Within ωB97X-D3(BJ), gaseous CrO2(OH)(OiPr)⁺ (doublet, cation of: hydroxo(isopropoxo)dioxochromium) (remark: the ion is at best metastable) is found to have a Hirshfeld spin population on the hydroxo ligand of 0.00 and a Hirshfeld spin population (Nα − Nβ) of the iPrO moiety of 0.97.